We ran r2SCAN+rVV10 on the clean RuAl(110) surface after uptake of 12.0 I atoms/nm² (simulation cell with a 1.00 nm² cross-section parallel to the surface) (remark: a rebuilt layer, which a real surface needn't reach; from a provisional projection; r2SCAN+rVV10's magnetism here may be an artefact) and found that its initial mean ICOHP of intact Al–Ru backbonds, surface Al later bonded to 1 added I is -1.87 eV and its final-state average ICOHP of the unbroken back bonds to Ru of surface Al atoms having 1 added I neighbours is -1.92 eV.
When initially unpassivated ruthenium (10-10) surface with oxygen adsorbed to an areal density of 2.2 atoms/nm² (simulation cell with a 0.92 nm² cross-section parallel to the surface) is calculated with r2SCAN+rVV10 (remark: from a provisional projection; r2SCAN+rVV10's magnetism here may be an artefact), the pre-modification mean ICOHP of the Ru-Ru back bonds that survive, at surface Ru that becomes bonded to 1 added O is -1.61 eV and the average back-bond ICOHP to Ru after surface modification (unbroken bonds, surface Ru with 1 added O) is -1.45 eV.